First-principles data

With r²SCAN, we obtain for HfVO4 (P-421m) (+2% biaxial strain in the (001) plane) a density of states N(E) averaged over approximately E$_F$ ± 0.4 eV of 0.357 states/eV per atom, a spin polarisation in the vicinity of the Fermi level of 99.99 % and a maximum atom-resolved spin moment of 1.087 μ_B.
Calculations on HfMoN$_3$Zr (P3m1) with PBE yield a density of states N(E) averaged over approximately E$_F$ ± 0.4 eV of 0.448 states/eV per atom.
Calculations on ordered W$_{0.75}$Mo$_{0.25}$HfSi$_2$ (Pm) with r²SCAN (remark: doubtful: it relaxed to a cell whose proportions differ from the given one's by over 8%) yield a density of states N(E) averaged over approximately E$_F$ ± 0.4 eV of 0.483 states/eV per atom.
Calculations on Cu$_5$NiO$_8$ (R$\bar{3}$m) with PBE (remark: doubtful) yield a density of states N(E) averaged over approximately E$_F$ ± 0.4 eV of 0.746 states/eV per atom.